Task: estimate the SCAN result for MoSi₈Ta₂W [Cmm2].
Answer: V/N 13.8 Å³ per atom

Task: estimate the HSE06@PBE result for H₉ReSr [P6₃/mmc].
Answer: computed VBM–CBM gap 4.81 eV

Task: estimate the PET-MAD-S 1.6 (machine-learned potential) result for AlIn₃P₄ [Amm2] (-1% uniaxial strain along [010]).
Answer: V/N 24.2 Å³ per atom

Task: estimate the DFT (PBE) result for AuFeV₆ [Pm3̄].
Answer: E_f -0.11 eV per atom